{"formula": "In dangling bond (backed by two P and one O) with Si in place of the In near the interface of Al2O3 on In-terminated InP(001)", "case": "0.4 Å into the InP from interface 1, the upper cation-terminated (001) face of InP against Al2O3", "xc": "HISS", "remark": "one site in one model; one charge is only metastable; a nearby site is lower; a lower state of another sort isn't counted; the same calculation in HSE06 missed its lab check", "transition level above valence band of InP (0/-1) [eV]": 3.07}
{"formula": "threefold-coordinated In atom (two P neighbors, one O neighbor, one dangling bond) near the HfO2/In-terminated InP(001) interface", "case": "1.0 Å into the InP from interface 2, the lower cation-terminated (001) face of InP against HfO2", "xc": "DFT-HSE06", "remark": "one site in one model; one charge is only metastable; the carrier is trapped on other atoms nearby; a charge may be bound only by the small cell; this method failed its lab check on Si and SiC", "transition level above valence band of InP (+1/0) [eV]": 1.88, "transition level below conduction band of InP (+1/0) [eV]": -0.56, "transition level above valence band of amorphous HfO2 (+1/0) [eV]": 3.42, "transition level below conduction band of amorphous HfO2 (+1/0) [eV]": 2.14, "transition level above valence band of InP (0/-1) [eV]": 1.71, "transition level below conduction band of InP (0/-1) [eV]": -0.39}